First-principles data

an adsorbed Au monomer on ML 1T-HfS2 was studied in transition-state theory on PBEsol with r2SCAN+rVV10's prefactor (remark: the same calculation in r2SCAN+rVV10 missed its lab check on barriers), where its adatom hop rate per path along the easy diffusion direction at 25 °C equals 3.7e+08 s⁻¹, its adatom hop rate per path along the easy diffusion direction at 100 °C equals 2.3e+09 s⁻¹, its adatom hop rate per path along the easy diffusion direction at 250 °C equals 1.9e+10 s⁻¹ and its adatom hop rate per path along the easy diffusion direction at 400 °C equals 5.9e+10 s⁻¹.
a single Zn adatom on Rh(111) was studied in transition-state theory on r2SCAN+rVV10 with PBEsol's prefactor (remark: this method missed its lab check on barriers; the slab's magnetism may be an artefact; only a scale, as the barrier is under 3 kT), where its adatom hop rate per path along the easy diffusion direction at 250 °C equals 1.8e+11 s⁻¹ and its adatom hop rate per path along the easy diffusion direction at 400 °C equals 3e+11 s⁻¹.